Calculations on (B3P4H16)(BF4) (space group P1) with r2SCAN+rVV10 yield a G-modulus of 6 GPa and an elastic modulus (E) of 14 GPa.